Simulation summary

| Formula | Symmetry | Case | Theory | Remark | Local spin population from Voronoi analysis [electrons] |
|---|---|---|---|---|---|
| 4H-SiC | P63mc | Sc on Si's site next to a vacancy of C, 4H polytype, charge -2, spin 1/2, on the hexagonal site of C and the quasi-cubic site of Si, about Cs symmetry, nucleus: C with 4 Si at 1.88 to 1.95 Å, 3.4 Å from the atom with the most spin, mean of 2 alike | r2SCAN on HSE06 geometries | - | 0.071 |
| o-hafnium dioxide | Pca2₁, no. 29 | Ti_Hf defect, charge +2, spin 1, about C1 symmetry, nucleus: Hf with 7 O at 2.10 to 2.22 Å, 3.26 Å from the atom with the most spin | DD-PBE0 on HSE06 geometries | a lower, rearranged state exists; the electron may be partly the host's own | -0.008 |
| m-zirconium oxide | - | Cl_O–Hf_Zr center, charge 0, spin 1/2, on the O site with 3 Zr at a mean 2.09 Å, about C1 symmetry, nucleus: Hf with 6 O at 2.03 to 2.34 Å and 1 Cl at 2.42 Å, part of the defect, 4.63 Å from the atom with the most spin | PBEsol on HSE06 geometries | - | 0.001 |
| silicon-I | - | Pt_Si–S_Si center, charge 0, spin 1, about C3v symmetry, nucleus: Si with 4 Si at 2.36 Å, 3.8 Å from the atom with the most spin, mean of 6 alike | DD-PBE0 on HSE06 geometries | the ground state is unsure; sensitive to the k-mesh | 0.047 |